Computed values

r2SCAN+rVV10 run on ZnSnSbP (space group Cc), (11-1) surface (remark: may be polar) finished: surface energy per unit area = 0.80 J/m^2
r2SCAN+rVV10 run on tetragonal CdMgS₂ (space group P-4m2), (113) surface finished: surface energy per unit area = 0.84 J/m^2